crystal & symmetry & functional & Poisson's ratio νH in the Hill approximation & longitudinal acoustic velocity (polycrystalline average) [km s⁻¹] & transverse wave speed cT in a polycrystalline solid [km s⁻¹] & Debye characteristic temperature from elastic data [K] \\
\hline
cubic RuIr₃ & Pm3̄m, cubic & PBEsol & 0.229 & 5.952 & 3.530 & 484.2 \\